Calculated properties

Formula  Symmetry  Case  Theory  Result
CoPt6Sn  P4/mmm, no. 123  +2% equibiaxial strain in (001)  AM05  mean atomic volume 15.2 Å³/atom
Sr2Zr3O8  C2/m, no. 12  -  HSE  mean atomic volume 15.4 Å³/atom
Na2AlScTe4  P2/m  -  mBEEF  electron effective mass 0.36 m_0
In4GaAlAs6  Cm  -  PET-MAD-S 1.6+D3(BJ) (machine-learned potential)  θD from the mean sound velocity 265.4 K
cubic K3ScF6  -  -  rSCAN  formation energy per atom -3.52 eV per atom
InGa2Sb3As6  P3m1, no. 156  -  PET-OMat-S (machine-learned potential)  mean atomic volume 30.4 Å³/atom
ordered CaSi0.25Ge0.75  Cm, no. 8  -  SevenNet-l3i5 (machine-learned potential)  bulk modulus B0 43 GPa
VNiAs  Pnma, no. 62  ε_[100] = +2%, uniaxial  r²SCAN+SOC  density of electronic states g(E) within roughly 0.4 eV on either side of the Fermi level 0.613 states/eV per atom